Calculations on PdPtGeSi in Pmn21 with DFT (PBE) (remark: doubtful: it includes the strain energy of another functional's geometry) yield a ΔH_mix relative to Pd₂GeSi (Pmn21) and Pt₂GeSi (Pmn21) of -19.64 meV/atom.